DFT results

With r²SCAN+rVV10, we obtain for tetragonal Na2Ti2Sb2O in #139 an E_coh of 4.20 eV atom⁻¹.
In the lab, Pd (Fm-3m) shows a cohesive energy of 3.936 eV per atom (0 K). With r²SCAN+rVV10, we obtain for Pd in Fm-3m an E_coh of 4.45 eV atom⁻¹.
Calculations on hexagonal RbSc(SeO3)2 in #186 with DFT-r2SCAN yield an E_coh of 4.56 eV atom⁻¹.
With r²SCAN+rVV10, we obtain for rhombohedral Zn2In2S5 in #160 an E_coh of 3.45 eV atom⁻¹.
Calculations on orthorhombic Li2GeO3 in #36 with DFT-r2SCAN yield an E_coh of 4.69 eV atom⁻¹.
Calculations on tetragonal MnGeP2 in #122 with DFT-r2SCAN yield an E_coh of 3.74 eV atom⁻¹.
Calculations on orthorhombic Bi2Fe4O9 in #55 with DFT-r2SCAN yield an E_coh of 4.79 eV atom⁻¹.
Calculations on B20 PdGa with DFT-r2SCAN yield an E_coh of 4.13 eV atom⁻¹.
With DFT-r2SCAN, we obtain for monoclinic K4Ge(P2S6)2 in #15 an E_coh of 3.46 eV atom⁻¹.
With DFT-r2SCAN, we obtain for C14 HfAl2 in #194 an E_coh of 5.06 eV atom⁻¹.
With DFT-r2SCAN, we obtain for CdSc2S4 in Fd-3m an E_coh of 4.80 eV atom⁻¹.
Measurements on LaP (Fm-3m) find a cohesive energy of 1050 kJ/mol (heats of formation). With r²SCAN+rVV10, we obtain for B1 LaP an E_coh of 5.71 eV atom⁻¹.
With RPA, we obtain for alpha-BeH2 in #72 (geometry optimized with r2SCAN) an E_coh of 2.74 eV atom⁻¹.
Experiment gives TlI (Pm-3m) a cohesive energy of 98.9 kcal/mol (CsCl type). Calculations on CsCl-type TlI with DFT-r2SCAN yield an E_coh of 2.41 eV atom⁻¹.
With DFT-r2SCAN, we obtain for demicheleite-(I) (BiSI) an E_coh of 2.65 eV atom⁻¹.
Calculations on tetragonal LaB4 in #127 with DFT-r2SCAN yield an E_coh of 6.36 eV atom⁻¹.
Calculations on tetragonal TlInSe2 in #140 with r²SCAN+rVV10 yield an E_coh of 3.27 eV atom⁻¹.
Calculations on cubic LaPdBi in #216 with r²SCAN+rVV10 yield an E_coh of 4.83 eV atom⁻¹.
With r²SCAN+rVV10, we obtain for NbSe3 in P21/m an E_coh of 4.52 eV atom⁻¹.
With DFT-r2SCAN, we obtain for hexagonal Ti5Ge3 in #193 an E_coh of 5.12 eV atom⁻¹.
With DFT-r2SCAN, we obtain for NiPS3 in C2/m an E_coh of 3.80 eV atom⁻¹.
Calculations on monoclinic LaVI5O16 in #14 with r²SCAN+rVV10 yield an E_coh of 3.79 eV atom⁻¹.
With DFT-r2SCAN, we obtain for monoclinic Sr2YTaO6 in #14 an E_coh of 6.74 eV atom⁻¹.
Calculations on CrB-type ScSi (geometry optimized with r2SCAN) with RPA yield an E_coh of 4.99 eV atom⁻¹.
Calculations on L21 Ni2TiSn with DFT-r2SCAN yield an E_coh of 4.74 eV atom⁻¹.
With diffusion Monte Carlo, we obtain for orthorhombic MoI2 in #64 (geometry from r2SCAN+U with rVV10 dispersion) an E_coh of 3.25 eV atom⁻¹.
Calculations on cubic Na2MoO4 in #227 with r²SCAN+rVV10 yield an E_coh of 5.07 eV atom⁻¹.
Calculations on FeB-type YNi with DFT-r2SCAN yield an E_coh of 4.75 eV atom⁻¹.
With DFT-r2SCAN, we obtain for akimotoite (MgSiO3) in R-3 an E_coh of 5.94 eV atom⁻¹.
With DFT-r2SCAN, we obtain for orthorhombic TlTaS3 in #62 an E_coh of 4.72 eV atom⁻¹.
With r²SCAN+rVV10, we obtain for L21 Pd2HfIn an E_coh of 5.30 eV atom⁻¹.
Measurements on GaN (P63mc) find a cohesive energy of 901 kJ/mol (heats of formation). Calculations on GaN (geometry optimized with r2SCAN) with RPA yield an E_coh of 4.38 eV atom⁻¹.